Computed values

+0.1%-strained heterostructure on GaN with the barrier sequence (AlN)_9(InN)_1, a top contact of NbN and In incorporated in channel plane 5 by LDA (remark: planes in order from the GaN) => sheet density 20.8 10¹²/cm², minimum nitride-plane buckling 0.55 angstrom, depth of the two-dimensional electron gas 9.48 angstrom, energy difference between subbands 0.860 eV
TiC on nitride planes Al·Al·Al·Al·Al·Al·Al·Al·Al·Al·Al·Al·Al on GaN at −2.4% strain, In in channel plane 3 by PBE (remark: planes in order from the GaN) => sheet density 16.7 10¹²/cm², mean barrier height ⟨ΦB⟩ 2.42 eV, minimum nitride-plane buckling 0.61 angstrom, depth of the two-dimensional electron gas 6.00 angstrom, energy difference between subbands 1.15 eV